DFT results

Ga2O3 with an amorphous structure, Ga atom (bonded to 4 O and 1 H; to 5 O without the defect; 1.98 Å from the defect) at an O vacancy holding two H (charge 0; as two H on metals; the missing O was bonded to 3 Ga; nearest metals Ga at 1.7 Å, Ga at 2.1 Å, Ga at 2.9 Å, Ga at 3.2 Å and Ga at 3.5 Å); LAK on r2SCAN geometries (remark: such values missed their lab check; a learned potential made the glass); gallium-71 quadrupolar coupling C_Q 31.9 MHz
amorphous GaZnO_x (Ga/Zn = 5/1), Ga atom (bonded to 4 O; 3.59 Å from the defect) at interstitial H (charge -1; as H on metal; nearest metals Ga at 1.6 Å, Ga at 2.3 Å, Ga at 2.6 Å, Ga at 3.0 Å and Ga at 3.2 Å); HSE06 on r2SCAN geometries (remark: such values missed their lab check; a learned potential made the glass; usually not the lowest form at this charge); gallium-71 quadrupolar coupling C_Q -35.2 MHz